First-principles data

florenskyite (TiFeP), (001) slab, t_film = 10.1 Å; DFT (r2SCAN) (remark: doubtful); net spin moment: 0.28 μ_B/atom
CaMnF₆ in #12, (010) slab, t_film = 5.7 Å; DFT (r2SCAN) (remark: doubtful: the result may have an error that comes from the set-up or the analysis); maximum site-projected spin moment: 2.486 Bohr magnetons
PbSnS₂ in #12, (010) slab, t_film = 16.4 Å; DFT-PBEsol (remark: doubtful: the cells may differ in a second way, such as a distortion that only some of them made, so their differences needn't come from the stated change); electron affinity χ: 3.79 eV
CaPdCuGa₂ in #119, (100) slab, t_film = 6.4 Å; DFT-PBEsol; surface energy σ: 1.11 J m⁻²
low-temperature orthorhombic sodium cyanide in #59, (001) slab, t_film = 19.4 Å; hybrid DFT (HSE06); electron affinity χ: 2.08 eV
BaZn₂Bi₂ in #139, P replacing Bi, 10% P doping; DFT (r2SCAN); DOS near EF (about ±0.4 eV): 0.245 states/eV per atom
LiC2H3O5 in P1, N substituting for O (site 4 of 5), 1 in 20; CAM-B3LYP (remark: doubtful); computed maximum gap around the Fermi energy: 3.893 eV
LaFAt₂ in #160, two-dimensional (2D) nanosheet, 1L; TM; valence band maximum below the vacuum level: 5.76 eV
Pt₂AgSe₃ in #164, neutral Ag-on-Pt antisite defect (6-fold site), 36-atom supercell, elemental reference states; hybrid DFT (HSE06) (remark: doubtful: it includes the strain energy of another functional's geometry); formation energy: 1.84 eV
Pd₄Ni in #87; DFT (r2SCAN); volume: 14.3 A^3/atom
ε-Au₃In; hybrid DFT (HSE06); DOS near EF (about ±0.4 eV): 0.276 states/eV per atom
Cs2LiYI6 in Fm-3m, neutral Y vacancy, 40-atom cell, from the pure elements; DFT (r2SCAN); formation energy: 9.31 eV
Ti2TaMoCo8 in Pmm2, Hf substituting for Ti (next to 12 Co, 2 Ta and 2 Ti), 1 in 4; vdW-DF2; DOS near EF (about ±0.4 eV): 1.603 states/eV per atom; degree of spin polarisation around EF: -7.50 %; net magnetic moment of the simulation cell (spin only): 4.093 Bohr magnetons; maximum site-projected spin moment: 0.312 Bohr magnetons
Mn₂Au₃Al in #99, (110) slab, t_film = 4.8 Å; optB88-vdW; work function φ: 4.76 eV
RhNiP in #189, (101̄0) slab, t_film = 20.4 Å; optB88-vdW (remark: doubtful: it includes the strain energy of another functional's geometry); surface energy σ: 1.64 J m⁻²
Ta2Mo2S5Se3 in P3m1, neutral S-on-Se antisite (site 2 of 3), 48-atom cell; r²SCAN+D3(BJ) (remark: doubtful: the cells may differ in a second way, such as a distortion that only some of them made, so their differences needn't come from the stated change); largest displacement magnitude among host-lattice atoms: 0.063 Å
ZrPd₁₄Au in #123, neutral Zr-on-Pd antisite defect (site 5 of 5), simulation box of 32 atoms; hybrid DFT (HSE06); DOS near EF (about ±0.4 eV): 0.503 states/eV per atom
TaVSi in #129, (100) slab, t_film = 8.8 Å; r²SCAN+SOC; surface energy σ: 2.94 J m⁻²
HfWSi in #62, Ga replacing Si, 1 out of 8; hybrid DFT (HSE06); DOS near EF (about ±0.4 eV): 0.280 states/eV per atom
HfNb₄C₃ in #194; hybrid DFT (HSE06); DOS near EF (about ±0.4 eV): 0.394 states/eV per atom; elastic modulus C11: 338.1 GPa; elastic modulus C12: 261.9 GPa; elastic modulus C13: 117.7 GPa; elastic modulus C33: 443.1 GPa; elastic modulus C44: -514.8 GPa
W₆Fe₇ mu phase, (101̄1) slab, t_film = 12.0 Å; DFT-PBEsol; average distance from each atom to its closest neighbor: 2.442 Å; film thickness t from the outermost nuclear positions: 11.48 Å; shortest interatomic contact: 2.293 Å
Nb₂MoGe₆ in #21, (001) slab, t_film = 6.7 Å; DFT (LDA) (remark: doubtful: it includes the strain energy of another functional's geometry); surface energy σ: 2.05 J m⁻²
Ru₇Co₃ in #187; r²SCAN+rVV10; DOS near EF (about ±0.4 eV): 0.904 states/eV per atom; degree of spin polarisation around EF: -11.35 %; maximum site-projected spin moment: 1.751 Bohr magnetons
B3N2As in P3m1, neutral B-on-As antisite (site 2 of 2), 48-atom cell; AM05; DOS near EF (about ±0.4 eV): 0.059 states/eV per atom